We ran MS-PBEl on orthorhombic VB4 (Immm) and found that its ΔEf is -0.28 eV atom⁻¹. When tetragonal SnGeS4 (I-4) is calculated with GGA-PBEsol, the ΔEf is -0.34 eV atom⁻¹. When tetragonal MgHg2Zn2Se5 (I-4m2) is calculated with mBEEF, the ΔEf is -0.64 eV atom⁻¹. We ran BEEF-vdW on Sr2Cd3O5 (Cmmm) and found that its ΔEf is -1.62 eV atom⁻¹. When cubic RbSrMgIn (F-43m) is calculated with r2SCAN meta-GGA, the ΔEf is 0.03 eV atom⁻¹. We ran r2SCAN meta-GGA on trigonal VHfTaC3 (P-3m1) and found that its ΔEf is -0.79 eV atom⁻¹. When rhombohedral Mg2AsH (R-3m) is calculated with GGA-PBEsol, the ΔEf is -0.38 eV atom⁻¹. When orthorhombic Mo2IrRh (Pmm2) is calculated with AM05, the ΔEf is -0.28 eV atom⁻¹. When Na2Ca2SbBi (P4mm) is calculated with PBEsol+D3(BJ), the ΔEf is -0.62 eV atom⁻¹. We ran r2SCAN+SOC on Ti3IrCuIn3 (P-6) and found that its ΔEf is -0.40 eV atom⁻¹. We ran PET-MAD-S 1.6 (machine-learned potential) on monoclinic ZrTaAlC (Cm) and found that its ΔEf is -0.65 eV atom⁻¹. We ran DFT-LDA on cubic Ti6PdPb (Pm-3) and found that its ΔEf is -0.28 eV atom⁻¹.